DFT results

calcium vanadium germanide (CaVGe3) (space group P63/mmc, No. 194), (10-10) surface plane, film thickness 5.3 Å by HISS (remark: doubtful) -> density of states within about 0.2 eV of the Fermi energy 0.385 states/eV per atom
intermetallic Ce2Pd2Pb (space group P4/mbm, No. 127) by GGA-PBEsol -> computed band gap 0.0 eV
titanium nickel phosphide (Ti2NiP) (space group P21/m, No. 11), (100) surface plane, film thickness 9.1 Å by GGA-PBEsol -> surface energy 2.5 J/m²
ordered Sc0.75In0.25N(001) surface (space group Pmmn, No. 59), film thickness 12.7 Å by r²SCAN -> EA 4.3 eV